compound, symmetry, case, method, result
TaCu, Pnma, -, GGA-PBEsol, "near-Fermi-level density of states (DOS, window half-width ≈ 0.2 eV) 0.778 states/eV per atom; Voigt–Reuss–Hill shear modulus 47.70 GPa; polycrystalline Young's modulus (Hill) 132.6 GPa; isotropic Poisson ratio (VRH) 0.390; polycrystalline longitudinal sound velocity 4.366 km s⁻¹; v_t (polycrystal) 1.856 km s⁻¹"
TiAgAl6, "P4/mmm, No. 123", -, r²SCAN, "near-Fermi-level density of states (DOS, window half-width ≈ 0.2 eV) 0.547 states/eV per atom"
La2IrPd, "Amm2, No. 38", -, r2SCAN+D3(BJ), "near-Fermi-level density of states (DOS, window half-width ≈ 0.2 eV) 0.528 states/eV per atom; average v_F 5.598 10⁵ m/s"
NbZn2Ga, "P4/mmm, No. 123", "-2.25% [100] uniaxial strain, lateral dimensions fixed", HSE, "near-Fermi-level density of states (DOS, window half-width ≈ 0.2 eV) 0.175 states/eV per atom; average v_F 8.819 10⁵ m/s; E_strain 6.040 meV atom⁻¹; uniaxial stress (tension positive) -5.910 GPa"
Ba2Sr2Ag, "P4/mmm, No. 123", at the lattice parameters of Ba2Sr2Cu, LDA, "near-Fermi-level density of states (DOS, window half-width ≈ 0.2 eV) 1.028 states/eV per atom"
NbTaMo4, "Cmmm, No. 65", -, GGA-PBEsol, "near-Fermi-level density of states (DOS, window half-width ≈ 0.2 eV) 0.444 states/eV per atom; Voigt–Reuss–Hill shear modulus 110.7 GPa; polycrystalline Young's modulus (Hill) 289.9 GPa; direction-averaged ω_p 7.107 eV; orientationally averaged ρλ figure of merit 8.672 10⁻¹⁶ Ω m²; isotropic Poisson ratio (VRH) 0.309"
NbNi4, "I4/m, No. 87", -, GGA-PBEsol, "near-Fermi-level density of states (DOS, window half-width ≈ 0.2 eV) 1.171 states/eV per atom; Voigt–Reuss–Hill shear modulus 81.75 GPa; polycrystalline Young's modulus (Hill) 219.4 GPa; C11 319.0 GPa; C12 175.0 GPa; C13 197.4 GPa"
Co2AlGe, "P4/mmm, No. 123", -, PBEsol+SOC, "near-Fermi-level density of states (DOS, window half-width ≈ 0.2 eV) 0.406 states/eV per atom; maximum spin magnetic moment on a single atom 0.611 μB; maximum absolute local orbital moment 0.021 μB"